{"formula": "α-cristobalite SiO₂(101) with OSiMe3 and OH coverages of 2.4 and 2.4 nm⁻²", "case": "C atom (in C2H6N; bonded to 3 H and N; C-N 1.46 Å; one of 2 alike) of reacted Sn(NMe2)4 (split into C4H12N2Sn (with no bond to the surface), C2H6N (on Si) and C3H9N (with CH3 from the slab, with no bond to the surface)), coverage 0.61 × 10¹⁴ cm⁻²", "xc": "HSE06 ΔSCF on r2SCAN+rVV10 geometries", "remark": "not checked against measurements; one of several forms of this termination; other products may be lower", "XPS chemical shift of C 1s relative to carbon bonded to 3 H and N in gaseous tetrakis(dimethylamino)tin [eV]": -0.26}